gaseous InHF2 was studied in PBE0-D3(BJ), where its magnitude of the dipole moment equals 3.57 D, its HOMO energy level equals -9.99 eV, its calculated HOMO-LUMO energy gap equals 8.09 eV, its zero-point vibrational energy equals 24.5 kJ/mol, its S° at T = 298 K equals 292 J/(mol K) and its harmonic wavenumber of the strongest infrared band equals 399 cm⁻¹.
gaseous SiI4 (from the crystal with space group Pa-3, 8 formula units per primitive cell) was studied in rev-vdW-DF2, where its net dipole moment equals 0.00 D, its lowest harmonic frequency equals 55 cm⁻¹ and its mean Si-I bond length equals 2.454 Å.